{"formula": "t-phase ZrO2 (space group P42/nmc) with 6.25 cation% Ga and 6.25 cation% Ta", "case": "zero stress, one Zr28Ga2Ta2O64 special quasirandom structure (SQS)", "xc": "DFT (LDA)", "remark": "not checked against measurements; the cell is held, and may deform if free", "mean optical permittivity": 5.55}
{"formula": "gas-phase reaction Zn(NMe2) → Zn + NMe2", "xc": "PBE0-D3(BJ)", "Zn-N distance to the leaving ligand in the reactant [Å]": 1.901, "total Wiberg-Mayer bond order to the leaving ligand": 0.55, "relaxed force constant of the bond that breaks [N/m]": 124, "Bader charge on the leaving ligand in the reactant [e]": -0.44, "electronic dissociation energy to unrelaxed fragments [kJ/mol]": 48}
{"formula": "isolated slab with 6 metal-atom layers built from bulk ferroelectric Pca21 Hf0.5Zr0.5O2 in the (010) orientation", "case": "polar axis: c, cation order: alternating Hf/Zr planes, added O (as peroxide): 2 per face per 27 Å² cell", "xc": "r2SCAN+rVV10", "remark": "not checked against measurements", "mean bond length of O bound to 4 cations (at the surface) [Å]": 2.18, "mean Bader charge of O bound to 4 cations (at the surface) [e]": -1.34, "mean bond length of peroxide O bound to 1 cation (at the surface) [Å]": 1.97, "mean Bader charge of peroxide O bound to 1 cation (at the surface) [e]": -0.59, "mean bond length of peroxide O bound to 2 cations (at the surface) [Å]": 2.14, "mean Bader charge of peroxide O bound to 2 cations (at the surface) [e]": -0.65}
{"formula": "diamond cubic Si", "sg": "Fd-3m", "case": "C on Si's site next to Zn on Si's site, charge -1, spin 1/2, about Cs symmetry, nucleus: Si with 3 Si at 2.33 to 2.37 Å and 1 Zn at 2.51 Å, with the most spin, mean of 2 alike", "xc": "DD-PBE0 on HSE06 geometries", "remark": "the isotropic part lacks core polarization", "isotropic ²⁹Si hyperfine coupling a [MHz]": -107, "axial ²⁹Si hyperfine coupling b (A∥ = a + 2b) [MHz]": -22.5}
{"formula": "amorphous InGaZnO4 (cooled at 3 K/ps)", "case": "O atom (bonded to 2 Ga and 1 Zn; 3.23 Å from the defect) at an O vacancy (charge +2; the missing O was bonded to 1 In, 1 Ga and 2 Zn; nearest metals Zn at 2.2 Å, In at 2.5 Å, Ga at 2.7 Å, Zn at 3.0 Å and In at 3.5 Å)", "xc": "DFT (r2SCAN)", "remark": "not checked against measurements; a learned potential made the glass; includes a lasting rearrangement of the glass; without the cell's charged background, about 0.2 eV higher per unit of positive charge; with the core hole its sign may differ", "initial-state O 1s binding-energy shift (relative to its element's mean in the defect-free film) [eV]": 0.35, "initial-state O 1s binding-energy shift (relative to the same atom without the defect) [eV]": 0.50}
{"formula": "Si0.5Ge0.5(100)-(2×1) with Cl-capped dimers (one Cl per dimer atom) and adsorbed C2H4", "case": "molecular adsorbate, areal density 0.82 nm⁻²", "xc": "HSE06-D3//r2SCAN+rVV10", "remark": "not checked against measurements; one random arrangement of the alloy; at best metastable, as a reacted form is lower in r2SCAN+rVV10", "adsorption energy (negative if bound) [eV]": -0.18}
{"formula": "oxidation by aqueous H2O2 of the Si–H bond in SiGe modeled as a Si(GeH3)2(OH)–H cluster", "case": "1 M etchant, +3 explicit H2O, multi-step oxidation", "xc": "LC-ωPBE-D3(BJ)/SMD//B3LYP-D4", "remark": "this method missed its lab check", "Gibbs energy barrier at 25 °C (largest rise from the reactants or any minimum reached first) [kJ/mol]": 138.2, "log10 of the Eyring rate per bond in s⁻¹ (25 °C, 1 mol/L of etchant)": -11.4}
{"formula": "Na interstitial in a-SiBCN with 8% H", "case": "+1 charge state, average over supercells", "xc": "HSE06 on r2SCAN geometries", "remark": "not checked against measurements; the glass is a bond-switching model; the guest binds to a flaw of the glass in some cells", "barrier to migrate 10 Å from its lowest site [eV]": 1.01}
{"formula": "bond scission of adsorbed SiClCH2CHCH2 that gives CH2CHCH2* and SiCl* on the Si-terminated (111) surface of CoSi2", "xc": "rev-vdW-DF2", "remark": "not checked against measurements", "reaction energy (each species adsorbed separately) [eV]": 0.07}
{"formula": "bare Ir(111) following nitrogen adsorption, 3.9 × 10¹⁴ cm⁻² N added", "case": "reaction NH3(g) → N(surface) + 3/2 H2(g), in-plane supercell area: 0.76 nm2", "xc": "r2SCAN+rVV10", "remark": "this method missed its lab check", "mean reaction energy (from zero up to this coverage) [eV]": 0.75}
{"formula": "Al/Ir-terminated IrAl(110) surface with adsorbed CpAl(CH3CH(CH2)CH3)2", "xc": "rev-vdW-DF2", "remark": "this method missed its lab check on binding energies", "harmonic free energy of adsorption at 10 Pa (200 °C) [eV]": -1.60, "harmonic free energy of adsorption at 10 Pa (300 °C) [eV]": -1.24, "harmonic free energy of adsorption at 10 Pa (400 °C) [eV]": -0.89}
{"formula": "platinum dialuminide (PtAl2)", "sg": "Fm-3m", "case": "interstitial F diffusion, at the highest-energy saddle point for 3D diffusion, F coordinated by 3 Al", "xc": "DFT (r2SCAN)", "remark": "rough, from a coarse k-mesh", "relaxation volume [Å³]": 6.1}
{"formula": "gas-phase reaction InH3 → InH2 + H", "xc": "a collision-limit estimate on CCSD(T)//PBE0-D3(BJ)", "remark": "not checked against measurements", "log10 of an upper bound on the high-pressure rate constant in s⁻¹ (200 °C)": -16.4, "log10 of an upper bound on the high-pressure rate constant in s⁻¹ (300 °C)": -10.6, "log10 of an upper bound on the high-pressure rate constant in s⁻¹ (400 °C)": -6.5}
{"formula": "a-SiO2 (4.1 OH/nm²)", "case": "reaction O-H* + Ru(PhEt)(Et-chd) → O-Ru(PhEt)(Et-chd·H)* (Ru(PhEt)(Et-chd) = (1-ethyl-1,4-cyclohexadiene)(ethylbenzene)ruthenium) at a full inhibitor layer of butylphosphonic acid (bound by BuPO3H2 + OH* → PC4H10O3* + H2O; 3.4 per nm²), 10 Pa gas pressure, 1.45 nm² cell", "xc": "transition-state theory on HSE06-D3(BJ)//r2SCAN+rVV10", "remark": "not checked against measurements; a structure isn't fully relaxed; from a constrained structure, not a true saddle; one patch of a glass that a learned potential made; the slab has a lower form; with estimated vibrations", "log10 of the rate constant of the reaction from the adsorbed state in s⁻¹ (250 °C)": -51.8}
{"formula": "Cu (fcc) sigma-7 (321)[-111] symmetric tilt grain boundary with Zn solute", "case": "one impurity atom per 0.96 nm²", "xc": "DFT (PBEsol)", "remark": "only its sign in r2SCAN was checked against measurements", "Rice-Wang change in the work of separation per solute atom (negative if embrittling) (solute at its most stable site on either fracture surface) [eV]": -0.20}
{"formula": "structural model 2 of SiO2 on (001)-oriented Si", "case": "Si dangling bond (backed by three O) (charge 0; spin moment 1 μB; 2.6 Å into the amorphous SiO2 from the interface; nearest its centre are Si at 0.0 Å, O at 1.6 Å and O at 1.6 Å) in a stack", "xc": "PBEsol on HSE06 geometries", "remark": "atoms' shifts narrowly missed their lab check; one small model of the interface", "initial-state O 1s binding-energy shift caused by the defect (one atom 3.6 Å from the defect's centre) [eV]": 0.01, "initial-state O 1s binding-energy shift caused by the defect (one atom 3.7 Å from the defect's centre) [eV]": -0.01, "initial-state O 1s binding-energy shift caused by the defect (mean over 2 atoms 3.9 Å from the defect's centre) [eV]": 0.00, "initial-state O 1s binding-energy shift caused by the defect (one atom 4.0 Å from the defect's centre) [eV]": 0.00, "initial-state O 1s binding-energy shift caused by the defect (mean over 2 atoms 4.1 Å from the defect's centre) [eV]": -0.01}
{"formula": "[In(C3H3NS)(H2O)5]³⁺(aq)", "case": "octahedral, singlet, ligand bound by 1 ring N; ligand, in any protonation state: thiazole", "xc": "ωB97M-V/SMD//B3LYP-D4 with no outer waters", "Wiberg bond order from In to the ligand's ring N": 0.41, "lowest Wiberg bond order from In to water": 0.31, "highest Wiberg bond order from In to water": 0.32}
{"formula": "polar Pca2₁ Hf0.5Zr0.5O2 containing B on 6.25% of cation sites together with compensating O-site vacancies on 1.56% of O sites", "case": "cell and ions relaxed to zero stress, single Hf15Zr15B2O63 SQS cell, single-domain state, 1 along the long axis, 3 along P measured from the fluorite phase", "xc": "hybrid DFT (HSE06)", "remark": "not checked against measurements", "piezoelectric constant e33 [C/m²]": -1.21, "piezoelectric constant e31 [C/m²]": -1.41, "piezoelectric constant e32 [C/m²]": -1.23, "piezoelectric constant e15 [C/m²]": -0.13, "piezoelectric constant e24 [C/m²]": 0.47}
{"formula": "β-silicon nitride", "sg": "P6_3/m", "case": "interstitial Ta", "xc": "DFT (r2SCAN)", "distance from the Ta atom to its nearest neighbour, N (charge +4) [Å]": 2.26, "distance from the Ta atom to its nearest neighbour, N (charge +3) [Å]": 2.36, "distance from the Ta atom to its nearest neighbour, N (charge +2) [Å]": 2.39, "distance from the Ta atom to its nearest neighbour, N (charge +1) [Å]": 2.42, "distance from the Ta atom to its nearest neighbour, N (charge 0) [Å]": 2.45, "distance from the Ta atom to its nearest neighbour, N (charge -1) [Å]": 2.47}
{"formula": "electron-impact fragmentation of AlCl2(NiPr2) gas into the cation AlCl(NiPr2)⁺ and the atomic anion Cl⁻", "xc": "r2SCAN-D4//ωB97X-D3(BJ)", "remark": "not checked against measurements", "thermochemical threshold energy at 0 K [eV]": 7.68}
{"formula": "elementary step CH3NCH* → CH3NC* + H* on the Al-terminated (110) surface of γ-TiAl", "xc": "r2SCAN+rVV10//rev-vdW-DF2", "remark": "the same calculation in rev-vdW-DF2 missed its lab check; the slab's lower magnetic state isn't used", "activation barrier from the adsorbed reactant [eV]": 0.25}
{"formula": "carbon-doped oxide (SiCOH) with one CH3 for every three Si (amorphous Si30C10O55H30 model)", "case": "reaction Si-CH3 + H2O → Si-OH + CH4 of one molecule with one Si-CH3 bond, at one 1.83 Å bond picked as typical, with the attacked Si bonded to O at 1.61, O at 1.63, O at 1.65 and C at 1.83 Å, and the leaving C to 3 H and 1 Si at angles of 110°, 111° and 112° to the bond", "xc": "r2SCAN+rVV10", "remark": "not checked against measurements; the glass is a bond-switching model", "energy of the molecule beside the bond before it reacts (relative to the free gas and the empty glass) [eV]": -0.44}
{"formula": "bare tungsten(110)", "case": "reaction Mo(C6H6)2 → C12H11Mo* + H* (by C-H scission) at a full inhibitor layer of (dimethylamino)trimethylsilane (bound by SiMe3(NMe2) → SiC5H14N* + ½ H2; 2.0 per nm²), less one molecule per cell,, 1.48 nm² periodic slab model", "xc": "r2SCAN+rVV10", "reacting C-H distance at the transition state [Å]": 1.44, "reacting H-W distance at the transition state [Å]": 1.85, "reacting C-W distance at the transition state [Å]": 2.14}
{"formula": "cleavage of iodine from surface-bound SiF2I2, with SiF2I and I both staying adsorbed, on NbSi2(10-12) terminated by silicon", "xc": "rev-vdW-DF2", "remark": "the saddle is mainly another motion than the bond's breaking", "Si-I distance in the transition state (breaking bond) [Å]": 2.53, "magnitude of the transition state's imaginary frequency (rigid slab) [cm-1]": 8, "net Bader charge on the adsorbate in the transition state [e]": -0.10, "zero-point correction to the forward barrier [eV]": -0.01}
{"formula": "wurtzite AlN", "sg": "P63mc", "case": "B on Al's site, net spin 1 μB at charge +1 and 0 μB at charge 0", "xc": "hybrid DFT (HSE06)", "remark": "such values missed their lab check", "effective phonon energy (charge +1, along the +1/0 configuration coordinate) [meV]": 48, "relaxation energy (charge 0, from the geometry of charge +1) [eV]": 1.48, "Huang Rhys factor (charge 0, from the geometry of charge +1)": 20, "effective phonon energy (charge 0, along the +1/0 configuration coordinate) [meV]": 69, "emission width at 0 K (electron capture at charge +1) [eV]": 0.48}
{"formula": "an extra N atom in amorphous Ti37Al27C36", "case": "in one cell, at the highest saddle of the easiest endless path, with nearby atoms Al 1.84, Ti 2.01, Al 2.08, Ti 2.47 Å away, without zero-point energy", "xc": "RPBE on rescaled r2SCAN geometries", "remark": "not checked against measurements; the glass itself settled at a site, which makes this unsure; for H in metallic glasses such barriers are mostly above the measured ones; a learned potential made the glass", "activation energy of diffusion [eV]": 1.82}
{"formula": "amorphous Al2O3 with 7.2 OH per nm²", "case": "reaction BuNH2* → BuNH2 at a full inhibitor layer of butylamine (bound by BuNH2 + OH* → C4H10N* + H2O; 3.6 per nm²), 1.11 nm² cell", "xc": "optB88-vdW//r2SCAN+rVV10", "remark": "r2SCAN+rVV10 missed its lab check on layers' densities and losses; one patch of a glass that a learned potential made; the gaseous product is hardly bound there; the slab has a lower form", "reaction energy (to the adsorbed products) [eV]": 1.05}
{"formula": "the gas-phase reaction SeH(nPr) → SeH + nPr", "xc": "ωB97M(2)//PBE0-D3(BJ)", "bond dissociation enthalpy at 298 K [kJ/mol]": 269.4}
{"formula": "m-phase HfO2 (P21/c) containing lanthanum at 6.25% and tantalum at 6.25% of all cations", "case": "zero stress, one Hf28La2Ta2O64 special quasirandom structure (SQS)", "xc": "DFT (LDA)", "remark": "not checked against measurements", "shortest edge of the pseudocubic cell [Å]": 5.083, "middle edge of the pseudocubic cell [Å]": 5.175, "longest edge of the pseudocubic cell [Å]": 5.230}
{"formula": "O_i in a-In-Zn-O (In:Zn = 1:2)", "case": "at a site where it rests at charge 0 as a peroxide ion, with O bonded to Zn at 1.97 Å, Zn at 2.08 Å, and O bonded to In at 2.13 Å, In at 2.23 Å, Zn at 2.42 Å", "xc": "HISS", "remark": "a learned potential made the glass; not checked against measurements, and a related check on crystals missed; a single hole may be bound too weakly; one site in one model", "transition level below conduction band (0/-1) [eV]": 0.43, "transition level below conduction band (-1/-2) [eV]": 1.06, "transition level above valence band (0/-1) [eV]": 2.50, "transition level above valence band (-1/-2) [eV]": 1.88}
{"formula": "amorphous InGaZnO_x (In/Ga/Zn molar ratio 1/1/4)", "case": "O atom (bonded to 2 In and 2 Zn; 3.07 Å from the defect) at an O vacancy holding two H (charge +2; as one H on metal and a hydroxyl; the missing O was bonded to 2 Ga and 1 Zn; nearest metals Ga at 1.8 Å, Zn at 1.9 Å, Ga at 2.0 Å, Ga at 3.2 Å and Ga at 3.4 Å)", "xc": "LAK on r2SCAN geometries", "remark": "such values missed their lab check; a learned potential made the glass", "quadrupole coupling C_Q of ¹⁷O [MHz]": 2.66}
{"formula": "In–N bond rupture by aqueous HF attack on the [In(OH)3–NH2]⁻ cluster used to model InN in alkali", "case": "3 added explicit waters, c(etchant) = 1 mol/L, via initial addition of the new group to the metal", "xc": "ωB97M-V/SMD//B3LYP-D4", "remark": "this method missed its lab check; the change with temperature is unreliable; the metal has fewer neighbors than in many solids, so may react far more easily than its film; the metal may hold too few waters; ωB97M-V's barriers on metals are below measured ones", "Gibbs energy barrier at 80 °C (largest rise from the reactants or any minimum reached first) [kJ/mol]": 39.2, "log10 of the Eyring rate per bond in s⁻¹ (80 °C, 1 mol/L of etchant)": 7.1}